Computed values

* Al2Te5 [C2/m], two-dimensional crystal, 1-layer: vdW-DF3-opt1 ionization energy 5.06 eV
* hexagonal YH3O3 [P6_3/m], (0001)-oriented surface, 8.7 Å thick: N12-SX ionization energy 6.32 eV